At the r²SCAN with HSE06 band edges level, S replacing Cl in antiperovskite Na3OCl (remark: further charges may be stable) shows a number of unpaired electrons in the 0 charge state of 1 and a number of unpaired electrons in the -1 charge state of 0.00.
At the HSE06 hybrid DFT level, C on Si's site next to interstitial H in 3C-SiC (space group F-43m) shows an E_bind (C_Si× + H_i• → (C_Si–H_i)•, positive = bound) of 1.48 eV and an E_bind (C_Si× + H_i• + e⁻ → (C_Si–H_i)×, positive = bound) of 2.23 eV.
According to HSE06 hybrid DFT, a (101)-oriented surface of SnBe2SiAs4 (space group I-4, No. 82) (outermost layer Be, subsurface As and Sn, from the bulk band edges) has an ionization potential of 5.34 eV.
According to HSE06 hybrid DFT, Se on the Ge site in Ge3SeS2 (space group P21/m, No. 11) (at (0.34, 0.25, 0.83) on a 2e lattice site) (remark: further charges may be stable) has a transition level (0/-2) above E_v of 0.32 eV and a transition level (0/-2) below E_c of 0.58 eV.